Computed values

r²SCAN+rVV10 run on trigonal potassium lanthanum sulfide (P3̄m1, No. 164) finished: mass per unit volume = 3.44 g/cm3, decomposition energy (negative if stable) = 66 meV/atom, cohesive energy Ec = 4.97 eV/atom
r²SCAN+rVV10 run on ZrBrCl (P21/m) finished: mass per unit volume = 4.78 g/cm3, decomposition energy (negative if stable) = 42 meV/atom, cohesive energy Ec = 4.66 eV/atom
vdW-DF3-opt2 run on rhombohedral NaCdCl₃ (R3̄m, No. 166) finished: mass per unit volume = 3.02 g/cm3, decomposition energy (negative if stable) = 79 meV/atom
r²SCAN+rVV10 run on monoclinic NaAgO₂ (C2/m, No. 12) finished: mass per unit volume = 5.36 g/cm3, decomposition energy (negative if stable) = 28 meV/atom, cohesive energy Ec = 3.32 eV/atom
r²SCAN+rVV10 run on orthorhombic KRh₃Te₃ (Immm, No. 71) finished: mass per unit volume = 6.78 g/cm3, decomposition energy (negative if stable) = 113 meV/atom, cohesive energy Ec = 4.14 eV/atom, DOS at the Fermi level = 0.49 per eV per atom
DFT-r2SCAN run on hexagonal AcCuSn (P6₃/mmc, No. 194) finished: mass per unit volume = 8.27 g/cm3, cohesive energy Ec = 4.19 eV/atom, DOS at the Fermi level = 0.185 per eV per atom
DFT-r2SCAN run on KPt4Ge2 (I41/amd) finished: mass per unit volume = 12.53 g/cm3, decomposition energy (negative if stable) = 49 meV/atom, cohesive energy Ec = 4.85 eV/atom, DOS at the Fermi level = 0.41 per eV per atom
DFT-r2SCAN run on β′-AuZn finished: mass per unit volume = 13.96 g/cm3, cohesive energy Ec = 2.67 eV/atom, DOS at the Fermi level = 0.23 per eV per atom